Computed values

compound, space group, system, functional, remark, result
hexagonal Co3Pd(10-10) slab, "P6_3/mmc, #194", film thickness 8.9 Å, HISS, -, mean density of states in a window of roughly ±0.2 eV centred on EF 0.190 states/eV per atom; spin polarisation near the Fermi level 7.91 %
SrPt2ZnGe, -, "(100) film, about 9 Å thick (on the ordered crystal's own axes), with Pd for the outermost Pt", PBEsol, doubtful, mean density of states in a window of roughly ±0.2 eV centred on EF 0.465 states/eV per atom
tetragonal TaNi4Al5, "P4/mmm, #123", -, HSE06, -, mean density of states in a window of roughly ±0.2 eV centred on EF 0.283 states/eV per atom
hexagonal ScPtSn(10-10) slab, "P6_3mc, #186", film thickness 7.8 Å, PBEsol, -, mean density of states in a window of roughly ±0.2 eV centred on EF 0.848 states/eV per atom
MgAgBi, -, "(110) film, thickness ~12 Å, Cu replacing the outermost Ag atoms", optB88-vdW, -, mean density of states in a window of roughly ±0.2 eV centred on EF 0.151 states/eV per atom
ScIrAl2, -, "(001) film, about 14 Å thick (on the ordered crystal's own axes), with Tl for the outermost Al", PBEsol, -, mean density of states in a window of roughly ±0.2 eV centred on EF 0.648 states/eV per atom
orthorhombic TiNb2Ru6Al3(001) slab, "Immm, #71", film thickness 12.9 Å, HSE06, -, mean density of states in a window of roughly ±0.2 eV centred on EF 0.241 states/eV per atom
monoclinic TaSn2Se6, "C2/m, #12", "sheet, 1 ML", LDA, -, mean density of states in a window of roughly ±0.2 eV centred on EF 0.200 states/eV per atom